| Compound | Symmetry | Case | Functional | Remark | Computed VBM–CBM gap [eV] | measured |
|---|---|---|---|---|---|---|
| BaAg₂Ge₂ | I4/mmm | uniaxial strain ε = +2.4% along [100] | hybrid DFT (HSE06) | - | 0.00 | - |
| ZnIn3AsTe4 | P1 | P1 order with 50% unlike pairs | evGW0@r²SCAN | - | 1.50 | - |
| TiAu4 | I4/m | +3% uniaxial strain along [110] | LAK | - | 0.00 | - |
| CuGe₂P₃ | Imm2 | - | hybrid DFT (HSE06) | doubtful | 0.40 | CuGe2P3 (phase not stated): band gap 0.9 eV (298 K) |
| SC16 gallium monoarsenide | Pa3̄ | uniaxial strain ε = -1% along [110] | HISS | - | 0.30 | unstrained GaAs (phase not stated): band gap 1.43 eV (E0 gap) |
| Pb₄SnSe₃Te₂ | I4mm | - | sX-LDA | - | 0.51 | - |
| C₆N₆S₃ | P2₁ | - | BEEF-vdW | - | 1.21 | - |
| C₁₀H₆O₆ | C2/c | at 3 GPa | DD-PBE0 | - | 4.05 | - |
| monoclinic ferrocene (C₁₀H₁₀Fe) | - | at 3 GPa | HSE06+D3 | - | 4.89 | - |
| Ag3AsS4 | Pmn21 | - | PBE0 | - | 2.31 | - |
| Ta2MoS4Se2 | P3m1 | - | HSE06+D3(BJ) | - | 0.00 | - |
| Ga₃Al₄P₆As | R3m | - | ωB97X | doubtful: the result may have an error that comes from the set-up or the analysis | 10.38 | - |
| TiRuCoAl | Pmmm | - | hybrid DFT (HSE06) | doubtful | 0.35 | - |
| Pd₂Co₃In₃ | P6̄2m | - | MGGAC | - | 0.00 | - |
| Rb₆H₄ClF | C2/m | - | GW (G0W0@r²SCAN) | - | 5.74 | - |
| LiScPdGe | P4/nmm | - | SCAN | - | 0.00 | - |
| LaNbS₄ | I4₁/a | lattice parameters set to LaVS₄ values | hybrid DFT (HSE06) | - | 2.00 | - |
| NaRhCl₆ | R3̄ | - | PBEsol+DMFT | - | 0.00 | - |
| Bi₇PS₁₂ | Pm | - | GW (G0W0@PBEsol) | - | 1.18 | - |
| ordered Ge₀.₃₇₅Sn₀.₃₇₅Si₀.₂₅ | Cm | biaxially strained by +0.5% in the (001) plane | DFT (r2SCAN) | - | 0.31 | - |
| ordered ScTe₀.₅S₀.₅ | R3̄m | - | HISS | - | 0.00 | - |
| ordered CuInTe₁.₅S₀.₅ | C2 | uniaxial strain ε = +2.4% along [001] | GW (G0W0@HSE06) | - | 0.94 | - |
| ordered In₀.₇₅Al₀.₂₅Sb₀.₃₇₅As₀.₆₂₅ | R3m | at 4 GPa | hybrid DFT (HSE06) | - | 0.27 | - |
| MgCd₂Cl₆ | C2/m | - | revM11 | - | 10.46 | - |